one-shot HSE06 on r2SCAN+rVV10 orbitals and geometries gives an isolated slab with 6 metal-atom layers built from bulk P42/nmc ZrO2 in the (101) orientation (unpassivated, 1 substitutional Ta on Zr and 1 N on O per 45 Å² cell in cation layer 1 from the surface, orientation indexed to a = 3.6 Å, b = 3.6 Å, c = 5.2 Å) (remark: not checked against measurements; the k-mesh can miss a band edge) an ionization energy of the surface near the dopants of 7.47 eV, an IP (far surface) of 7.57 eV, a depth of the conduction band minimum below the vacuum level of the face near the dopants of 2.33 eV, an EEA at the face opposite the dopant side of 2.43 eV and a calculated band-gap energy (counting any surface states) of 5.14 eV.

r2SCAN+rVV10 gives a wurtzite-type Al0.67Sc0.33N(0001) capacitor with Ti-terminated TiN(111) electrodes at zero bias (8 cation planes thick, ordered alloy with zigzag chains of the rarer cation, rock-salt TiN strained to fit the film, single domain, with In in place of all the outermost cations at its top interface, polarized toward the top interface) (remark: not checked against measurements) an average out-of-plane polar displacement of cations relative to anions in the bulk of 0.50 Å.